Calculated properties

SevenNet-l3i5 (machine-learned potential) run on MgSnS2 in No. 156 (remark: without LO-TO splitting) finished: highest Γ-point phonon frequency = 306 cm^-1
r²SCAN run on W2V3 in Fmmm finished: volume = 14.4 Å^3/atom
GGA-PBEsol run on Ba2Cr2OSe2F2 in I4/mmm (remark: not the ground state) finished: compression modulus = 63 GPa
r²SCAN+D3(BJ)-ATM run on 1T-TiS2 in P-3m1, +2.25% shear strain between [11-20] and [1-100] (remark: doubtful: the gap is so narrow that the bands may be crossed or inverted) finished: calculated lowest direct bandgap = 0.482 eV
Stillinger-Weber (force field) run on Hg7Se6Te in R3m, at 1 GPa finished: volume = 28.3 Å^3/atom
GGA-PBEsol run on NaAgGa2S4 in No. 121 finished: volume = 21.7 Å^3/atom
N12 run on CsKLi2O2 in No. 8 finished: volume = 18.1 Å^3/atom
PET-OMAD-S (machine-learned potential) run on K4ICl7 in No. 1 finished: volume = 33.4 Å^3/atom
r²SCAN run on Li2HfN2 in No. 164 finished: lattice parameter a = 3.235 Å, c = 5.421 Å, density = 7.447 g/cm^3, average nearest-neighbor distance = 2.096 Å; vs experiment: a = 3.253, c = 5.457 Å (hexagonal)
r²SCAN+D3(BJ) run on Ti2S3Se in No. 12 finished: DOS within ~0.4 eV of E_F = 0.224 states/eV per atom
r²SCAN run on Gd5In in P4/mmm (remark: doubtful: it relaxed to a cell whose proportions differ from the given one's by over 8%) finished: DOS within ~0.2 eV of E_F = 0.857 states/eV per atom, spin polarisation near the Fermi level = 33.17 %, Voigt–Reuss–Hill shear modulus = 25.25 GPa, polycrystalline Young's modulus (Hill) = 63.21 GPa, elastic tensor component C11 = 71.16 GPa, elastic tensor component C12 = 24.99 GPa
r²SCAN run on LiRuF6 in No. 149, +1% biaxial strain in the (11-20) plane finished: volume = 12.0 Å^3/atom